Simulation summary

When Ba$_{4}$Mn$_{3}$O$_{10}$ (space group Cmce) is calculated with r2SCAN+U, the gap slope with pressure is 13.5 meV/GPa, the computed gap slope with log volume is -1.50 eV, the computed least direct gap slope with log volume is -1.63 eV, the log moment slope with log volume is 0.35 and the hydrostatic bulk modulus is 111 GPa.